Calculations on a sheet of GeSe (+3.2% biaxial strain in its plane) with GGA-PBEsol yield an average electron effective mass of 0.29 m_e.
Calculations on monoclinic Pb2Ge2Se2TeS (space group Pm) with rVV10 yield an average electron effective mass of 0.35 m_e.
With GGA-PBEsol, we obtain for monoclinic HfO2 (space group P21/c) (+4.5% biaxial strain in the (001) plane) an average electron effective mass of 1.40 m_e.
Calculations on monoclinic BaSr3Si4N8 (space group Cm) (+3% (001) biaxial strain, out-of-plane dimension fixed) with revPBE+D3(BJ) yield an average electron effective mass of 0.40 m_e.
With rVV10, we obtain for monoclinic Mo4SSe7 (space group Pm) (-1% [100] uniaxial strain) (remark: doubtful) an average electron effective mass of 0.60 m_e.
Calculations on tetragonal strontium aluminum niobate (space group P4/mmm) with GGA-PBE yield an average electron effective mass of 0.41 m_e.
Calculations on tetragonal Rb6BiAs (space group P4/mmm) (pressurized to 3 GPa) with GGA-PBEsol yield an average electron effective mass of 0.11 m_e.
Calculations on hexagonal aluminium nitride (space group P6_3/mmc) with PBEsol+D3 yield an average electron effective mass of 0.44 m_e.
With PBEsol+U, we obtain for tetragonal Pb2SnTiO6 (space group P4mm) an average electron effective mass of 0.50 m_e.
Experiment gives unstrained TiO2 (anatase, I41/amd) an electron mass of 1 m_e (approximate). Calculations on bronze-phase titania (-1% [010] uniaxial strain) with GFN1-xTB (tight binding) (remark: doubtful) yield an average electron effective mass of 2.42 m_e.
Calculations on pyrophanite (MnTiO3) (space group R-3) (+2% uniaxial strain along [0001]) with GGA-PBEsol (remark: doubtful) yield an average electron effective mass of 2.25 m_e.
Calculations on InAlB2N4 (space group P3m1) with LDA yield an average electron effective mass of 0.58 m_e.
Calculations on rhombohedral Ga3Al2Sb5 (space group R3m) with GGA-PBEsol yield an average electron effective mass of 0.03 m_e.
Calculations on spinel zinc gallium oxide (space group Fd-3m) with GGA-PBEsol yield an average electron effective mass of 0.22 m_e.
Calculations on monoclinic InSc3AlN5 (space group Cm) with MS2 yield an average electron effective mass of 0.50 m_e.
Calculations on rhombohedral KYS2 (space group R-3m) (+0.5% [11-20] uniaxial strain) with GGA-PBEsol (remark: doubtful) yield an average electron effective mass of 0.55 m_e.